compound & system & method & remark & infrared intensity (per cell, field normal to the surface) [km/mol] \\
\hline
α-cristobalite SiO$_2$(101) surface with 4.9 single silanol groups per nm² & band of the Si-O stretch of O bonded to Mo and Si (mixed with the rock of CH3 bonded to N; one mode per cell) at the reacting site after the step O-H* + Mo(NtBu)2(NMe2)2 → O-Mo(NtBu)2(NMe2)* + HNMe2, A$_{cell}$ = 1.6 nm² & PBEsol & not checked against measurements; the product may have lower forms & 340 \\